r²SCAN, against HSE06's band edges run on Be2SeS in I-42d, P on S's site finished: P acceptor ionization energy = 1.18 eV, depth ΔE of the deepest defect level from the closer of Ec and Ev = 1.18 eV
r²SCAN, against HSE06's band edges run on MgBeTe2 in I-42d, P_Te defect finished: P acceptor ionization energy = 0.63 eV, depth ΔE of the deepest defect level from the closer of Ec and Ev = 0.63 eV